First-principles data

At the rev-vdW-DF2 level, *BH$_2$F → *BH$_2$ + *F over W(110) shows a B-F distance in the transition state (breaking bond) of 1.92 Å, a magnitude of the transition state's imaginary frequency (rigid slab) of 353 cm-1, a net Bader charge on the adsorbate in the transition state of -1.05 e and a zero-point correction to the forward barrier of -0.04 eV.
According to rev-vdW-DF2, the reaction BF* + H* → HF* + B* on Ir(111) (remark: the saddle is only one stage's, and another may be higher; DFT didn't follow the whole path) has a B-F distance in the transition state (breaking bond) of 1.70 Å, a F-H distance in the transition state (forming bond) of 1.00 Å, a magnitude of the transition state's imaginary frequency (rigid slab) of 151 cm-1, a net Bader charge on the adsorbate in the transition state of 0.56 e and a zero-point correction to the forward barrier of 0.00 eV.